Calculated properties

According to r2SCAN, dysprosium cobalt boride (Dy<sub>3</sub>Co<sub>11</sub>B<sub>4</sub>) (P6/mmm, no. 191) has a percent spin polarization at the Fermi level excluding 4f moments of -36.